DFT results

At the HSE06 on r²SCAN geometries level, an O atom (bonded to 1 In, 1 Ga and 1 Zn; 2.84 Å from the defect) at an O vacancy holding one H (charge +1; as H on metal; the missing O was bonded to 3 In and 1 Ga; nearest metals Ga at 1.9 Å, In at 2.5 Å, In at 2.5 Å, In at 2.6 Å and Ga at 3.3 Å) in amorphous InGaZnO4 of low density (5.53 g/cm³) (remark: such values missed their lab check; a learned potential made the glass) shows a ¹⁷O quadrupole coupling constant (C_Q) of 5.37 MHz.